At the rev-vdW-DF2 level, Sb<sub>3</sub>B<sub>5</sub>N<sub>8</sub> (space group Pmm2, no. 25) (under 1 GPa) shows a density ρ of 4.467 g/cc, a mean distance to the closest neighbouring atom of 1.602 Å and a mean Sb-site bond distance (CN = 3) of 2.137 Å. At the HSE06@PBE level, LiH<sub>2</sub>N (space group I-4, no. 82) shows a computed direct band gap of 5.200 eV. According to DFT (LDA), calcite-type GaBO3 (space group R-3c) (+2% biaxial strain in the (10-10) plane) has a conduction-band effective mass of 0.58 m0. At the r²SCAN+D3(BJ)-ATM level, zincblende cadmium sulfide shows an average ε<sub>∞</sub> of 5.481, a direction-averaged n(0) of 2.341 and a refractive index difference n<sub>e</sub> − n<sub>o</sub> of 0.000. In experiments on it, the electronic permittivity is 5.27 (zincblende) and the refractive index is 2.5 (hawleyite, at 589 nm). In experiments on CdS (P63mc), the size of the birefringence is 0.014 (single crystal, at 550 nm). According to PBE0@PBE, Pb<sub>2</sub>ZrSnO<sub>6</sub> (lead zirconium tin oxide) (space group R3m, no. 160) (remark: doubtful: the step to a band edge, which was taken from another method's bands, may not hold here) has a computed E<sub>gap</sub> of 5.12 eV. According to rev-vdW-DF2, WCrO<sub>6</sub> (tungsten chromium oxide) (space group Amm2, no. 38) has a conduction-band effective mass of 0.54 m0. According to DFT-r2SCAN, a nanosheet of VReS4 (isotropic in-plane strain of +2%) has a conduction-band effective mass of 0.52 m0. At the MACE-MPA-0+D3(BJ) (machine-learned potential) level, cotunnite-type barium hydride shows a relative energy vs. the P63/mmc polymorph of -7.18 meV atom⁻¹. According to vdW-DF, IrCo<sub>5</sub> intermetallic (space group Amm2, no. 38) has a mean density of states in a window of roughly ±0.2 eV centred on E<sub>F</sub> of 1.100 states/eV per atom, a spin polarization ratio near the Fermi energy of -26.73 % and a maximum local spin moment of 1.724 Bohr magnetons. According to DFT-PBEsol, TiTaAlC (titanium tantalum aluminum carbide) (space group P-3m1, no. 164) ((0001)-plane biaxial strain: +3%) has a volume of 14.5 Å³ per atom. At the DFT-PBEsol level, Fe<sub>4</sub>Co intermetallic (space group I4/mmm, no. 139) shows a magnetization M of 2.22 Bohr magnetons per atom. According to PBEsol+D3, AlCl3 (space group C2/m) (-2% biaxial strain in the (001) plane) has a computed direct band gap of 5.022 eV. At the SevenNet-0 (machine-learned potential) level, Pb<sub>2</sub>TiSiO<sub>6</sub> (space group P4/mmm, no. 123) shows a lowest zone-center optical phonon frequency (negative if imaginary) of -288.1 cm⁻¹. At the DFT-r2SCAN level, Cs<sub>3</sub>CuF<sub>5</sub> (cesium copper fluoride) (space group P4/mbm, no. 127) (under uniaxial strain of +3% in the [110] direction, other dimensions fixed) shows a maximum local spin moment of 0.708 Bohr magnetons, a strain energy of 1.642 meV atom⁻¹ and a σ (uniaxial, tension positive) of 1.121 GPa. At the PBE+SOC level, Ge<sub>3</sub>Si<sub>2</sub>C<sub>3</sub> (space group Pm, no. 6) shows a mean density of states in a window of roughly ±0.2 eV centred on E<sub>F</sub> of 0.058 states/eV per atom. According to DFT-r2SCAN, TiTaCo<sub>6</sub> intermetallic (space group P4/mmm, no. 123) (+1.12% shear, axes [110] and [001]) has a mean density of states in a window of roughly ±0.2 eV centred on E<sub>F</sub> of 0.798 states/eV per atom, a strain energy of 0.818 meV atom⁻¹ and a τ of 2.048 GPa. According to DFT-PBE, RuNiGeSi (space group P2<sub>1</sub>/m, no. 11) ((010)-plane biaxial strain: +3%) has a volume of 14.2 Å³ per atom. At the MACE-MPA-0 (machine-learned potential) level, 1T-palladium ditelluride (under 1.5 GPa) (remark: without LO-TO splitting) shows a highest-frequency Γ mode without LO–TO splitting of 157 cm⁻¹. According to DFT-HSE06, GaAlCO (space group P6<sub>3</sub>mc, no. 186) has a computed E<sub>gap</sub> of 1.83 eV. According to DFT-PBEsol, Ge<sub>3</sub>C (space group P-3m1, no. 164) has a computed E<sub>gap</sub> of 0.00 eV. According to MACE-MPA-0 (machine-learned potential), PbBi<sub>5</sub> intermetallic (space group P-62m, no. 189) (under 3 GPa) has a volume of 30.1 Å³ per atom. At the MACE-MPA-0+D3(BJ) (machine-learned potential) level, AlCu<sub>2</sub>InO<sub>4</sub> (aluminum copper indium oxide) (space group P-3m1, no. 164) ((0001)-plane biaxial strain: -2.4%) shows a lowest zone-center optical phonon frequency (negative if imaginary) of 51.92 cm⁻¹. According to MACE-MPA-0 (machine-learned potential), NaBr (space group Fm-3m) (on the lattice of AgBr) has a bulk modulus K of 30 GPa. As measured, unstrained NaBr (Fm-3m) has a bulk modulus of 20.5 GPa. According to DFT-r2SCAN, Ga<sub>2</sub>AlAs<sub>3</sub> (gallium aluminum arsenide) (space group Cm, no. 8) (remark: doubtful: it includes the strain energy of another functional's geometry) has a formation enthalpy of -0.51 eV/atom.